Computed values

| formula | theory | energy from the start [eV] |
|---|---|---|
| structure no. 016200 of silicon with an extra 2 nitrogen and 1 hydrogen atom(s) and an overall charge of +1 | DFT-r2SCAN | -1.25 |